DFT results

CaSiB2O6 [R-3], missing B atom (V_B) by r2SCAN with HSE06 band edges → emission width at 300 K (electron capture at charge -1) 0.70 eV
M-fergusonite NbLuO4, (11-1) slab, top layer O, then Lu by r²SCAN → outer atoms move out from slab middle (O) 0.05 Å
BiMg2O2(PO4) [Pnma], Mg on Bi's site, in the growth that favours it most by r2SCAN with HSE06 band edges → formation energy with Fermi level at valence band top (charge +1) 2.21 eV, formation energy with Fermi level at valence band top (charge 0) 2.21 eV, formation energy with Fermi level at valence band top (charge -1) 3.73 eV
Zn2La2SbAsO2 [P4mm], (100) slab, top layer LaZnAsO, then LaZnSbO, from the bulk band edges by r²SCAN → electron affinity 2.75 eV
beta-Ga2O3, O-Sn pair (O_i–Sn_Ga) by PBE0 (remark: Sn_Ga–O_i(+1) is lower with its parts further apart) → transition level above valence band (+2/+1) 1.47 eV, transition level above valence band (+1/-1) 3.03 eV
LaPt5 [P6/mmm], (10-10) surface, ending in Pt over 2 Pt and, on the other side, ending in LaPt over Pt by r²SCAN → mean surface energy 1.71 J/m², mean tensile surface stress averaged over directions 0.3 N/m
ScInSe2 [R3m], Se on In's site by r2SCAN+rVV10 with HSE06 band edges → transition level above valence band (0/-1) 0.00 eV, transition level below conduction band (0/-1) 0.39 eV
VAlO3 [P-1], (010) slab, top layer O, then Al by r2SCAN+U → outer atoms move out from slab middle (O) 0.16 Å
T2-Mo5SiB2, (101) slab, top layer half a plane of Si, then Mo by r²SCAN → work function 4.32 eV
Cu2MgSiTe4 [I-42m], Fe on Mg's site, in the growth that favours it most by r2SCAN+rVV10 with HSE06 band edges (remark: further charges may be stable) → formation energy with Fermi level in mid gap 0.90 eV
ordered In0.75Ga0.25P [P-43m], neutral missing In atom (V_In), In-rich by r²SCAN (remark: ends as P on In's site beside a vacancy of P) → formation energy 3.93 eV
TbSF [P4/nmm], missing F atom (V_F) by HSE06 (remark: 4f levels left out) → transition level above valence band (+1/0) 2.15 eV, transition level below conduction band (+1/0) 0.02 eV
BeZn4S5 [I-4m2], S antisite on the Zn site (S_Zn), on the 4e position, fractional coordinates 0, 0, 0.41 by r2SCAN with HSE06 band edges → zero phonon line (electron capture at charge 0) 1.90 eV, relaxation energy (electron capture at charge 0) 1.35 eV, mean phonon energy (electron capture at charge 0) 30 meV, lower bound on the Huang Rhys factor (electron capture at charge 0) 44.3, classical barrier to nonradiative capture (electron capture at charge 0) 0.06 eV
Cu3SbS4 [Pmn21], W on Sb's site, in the growth that favours it most by r2SCAN with HSE06 band edges (remark: further charges may be stable) → formation energy with Fermi level in mid gap 1.32 eV
AlPt2Ti2Sb [I-42d], (101) slab, top layer half a plane of Pt, then TiSb by r²SCAN → work function 4.17 eV
yellow TlI, (010) slab, top layer Tl, then I by r2SCAN+rVV10 → outer atoms move out from slab middle (Tl) -0.07 Å